Computed values

| Compound | System | Method | Result |
|---|---|---|---|
| gas-phase ligand exchange Rh(acac)(cod) + BH3 → RhH(cod) + BH2OC(CH3)(CHC(CH3)(O)) | acac: acetylacetonate, cod: 1,5-cyclooctadiene | ωB97X-D3(BJ) | newly formed Rh–H bond distance in product 1 1.59 angstrom; Mayer bond index for the Rh-H bond formed in the first product 0.89; net atomic charge of Rh in the first product by Hirshfeld partitioning 0.26 e; B-O bond length in the second product (bond formed by the reaction) 1.53 angstrom; Mayer bond order of the new B-O bond in the second product 1.58; charge on the boron centre in the second product by Hirshfeld partitioning 0.06 e |
| vapor-phase conversion of RhH(CO)4 and CH3 into Rh(CO)4 and CH4 by an abstraction mechanism | - | ωB97X-D3(BJ) | first reactant's reacting Rh–H bond length 1.58 angstrom; Mayer bond order of the first reactant's reacting rhodium–hydrogen bond 0.78; Rh Hirshfeld charge (first reactant) 0.16 e |
| silyl-transfer reaction RhH(CO)4 + SiH4 → Rh(SiH3)(CO)4 + H2 in the gas phase | - | ωB97X-D3(BJ) | first reactant's reacting Rh–H bond length 1.58 angstrom; Mayer bond order of the first reactant's reacting rhodium–hydrogen bond 0.78; Rh Hirshfeld charge (first reactant) 0.16 e; d(H–Si) of the reacting bond in the second reactant 1.48 angstrom; H-Si Mayer BO (reacting bond, reactant 2) 0.96 |
| gas-phase ligand exchange Rh(CH2CHCHCH2)Cp + AlH3 → RhH(CH2CHCHCH2) + AlH2Cp | - | ωB97X-D3(BJ) | newly formed Rh–H bond distance in product 1 1.59 angstrom; Mayer bond index for the Rh-H bond formed in the first product 0.90; net atomic charge of Rh in the first product by Hirshfeld partitioning 0.24 e; Al-C bond length in the second product (bond formed by the reaction) 2.23 angstrom; Mayer bond order of the new Al-C bond in the second product 1.88; charge on the aluminum centre in the second product by Hirshfeld partitioning 0.40 e |
| gas-phase ligand exchange Rh(acac)3 + AlH3 → RhH(acac)2 + AlH2(acac) | acac: acetylacetonate | ωB97X-D3(BJ) | newly formed Rh–H bond distance in product 1 1.49 angstrom; Mayer bond index for the Rh-H bond formed in the first product 0.98; net atomic charge of Rh in the first product by Hirshfeld partitioning 0.45 e; Al-O bond length in the second product (bond formed by the reaction) 1.84 angstrom; Mayer bond order of the new Al-O bond in the second product 1.38; charge on the aluminum centre in the second product by Hirshfeld partitioning 0.41 e |